Calculated properties

Formula & Symmetry & System & Functional & Remark & Result \\
\hline
Al$_2$PdZr & Cmcm & - & DFT-r2SCAN & - & electronic DOS in a window of about ±0.2 eV centered on the Fermi energy 0.394 states/eV per atom \\
In2SnS & I-42d & +1.5% biaxial strain in the (001) plane & DFT-HSE06 & - & elastic strain energy 2.815 meV per atom; ⟨σ$_∥$⟩ (tension positive) 0.899 GPa \\
V2MoFe & Fm-3m & - & DFT-r2SCAN & without LO-TO splitting & ω$_{max}$(Γ) 274 cm^-1 \\
Ti3Cr2Si2C7 & R3m & - & DFT-PBEsol & - & magnetic moment per atom 0.21 Bohr magnetons per atom \\